1. AlB3P3As (Cm): LAK (remark: doubtful) conduction-band effective mass 0.37 m_e
2. Sc$_3$GaAl$_3$N$_7$ (R3m, No. 160): WC conduction-band effective mass 0.44 m_e
3. Li$_3$BiO$_4$ (I$\bar{4}$2m, No. 121): WC conduction-band effective mass 0.46 m_e
4. RbZnInCl$_6$ (P312, No. 149): r²SCAN conduction-band effective mass 0.74 m_e
5. Mg$_2$PbSnSe$_4$ (Pmm2, No. 25): GAM conduction-band effective mass 0.23 m_e
6. BaZnGe$_2$O$_6$ (R$\bar{3}$, No. 148), lattice parameters set to SrZnGe$_2$O$_6$ values: HSE06 conduction-band effective mass 0.38 m_e
7. C4Br4S3 (P-1), -0.75% biaxial strain in the (010) plane: LDA conduction-band effective mass 1.71 m_e
8. RbAg3S2 (C2/m): r²SCAN conduction-band effective mass 0.23 m_e
9. MgCd2Te3 (Cc), +0.5% uniaxial strain along [010]: LDA conduction-band effective mass 0.09 m_e
10. yttrium scandate (Pmn2$_1$, No. 31): r²SCAN conduction-band effective mass 0.73 m_e
11. ZrPt$_2$S$_2$Se$_4$ (Cm, No. 8): rev-vdW-DF2 conduction-band effective mass 0.35 m_e
12. C$_{14}$H$_{14}$N$_4$O$_4$ (P$\bar{1}$, No. 2), P = 1 GPa: r2SCAN+D3(BJ) (remark: doubtful) conduction-band effective mass 2.94 m_e
13. AlLu2TaO7 (Cmcm): GGA-PBEsol conduction-band effective mass 0.34 m_e
14. LiCdCl$_3$ (Cmc2$_1$, No. 36): rev-vdW-DF2 conduction-band effective mass 0.44 m_e
15. rhombohedral Cu3K2RbP2 (R-3m, No. 166): GGA-PBEsol (remark: doubtful) conduction-band effective mass 0.39 m_e
16. Cd$_4$GeSiO$_8$ (P2/m, No. 10), +1.6% equibiaxial strain in (010): r²SCAN conduction-band effective mass 0.19 m_e